Simulation summary

C4H4Li2O6 [P21/c] / r2SCAN+rVV10 / nearest-neighbour bond length d(H–O): 0.97 angstrom / nearest-neighbour bond length d(H–C): 1.09 angstrom / nearest-neighbour bond length d(C–O): 1.25 angstrom / nearest-neighbour bond length d(Li–O): 1.90 angstrom